DFT results

At the DFT-PBEsol level, NaAg2InCl6 (#146) shows a stiffness matrix element C33 of 39.75 GPa, a stiffness matrix element C44 of 7.70 GPa, a Hill-averaged Poisson ratio of 0.394, a polycrystalline longitudinal elastic wave velocity vl of 3.348 km/s, a shear sound speed (polycrystalline) of 1.402 km/s and an elastic-constant Debye temperature TD of 164.4 K.
According to rVV10, Hf3NbS8 (P-3m1) has a stiffness matrix element C33 of 46.86 GPa, a stiffness matrix element C44 of 11.35 GPa and a Hill-averaged Poisson ratio of 0.230.